Calculated properties

crystal; symmetry; functional; remark; E_mix (ref. RbScC2O6 and RbScC2S6, both R-3) [meV/atom]
RbScC2S4O2; P-1; DFT (PBEsol); doubtful: the cell and its end members may not have kept one structure; 10.86